Crystal; Space group; Case; Theory; Bond length r(C–Ta) in the defect centre [angstrom]; net spin magnetic moment [Bohr magnetons]
ordered Hf0.5Zr0.5O2; Pc, monoclinic; complex of a carbon dopant on an oxygen site and a tantalum dopant on a hafnium site (C(O)–Ta(Hf)), orthorhombic (polar), (001) planes occupied alternately by Hf and Zr, defect charge -3, O site with CN = 4, C1 local symmetry; r²SCAN; 1.981; 0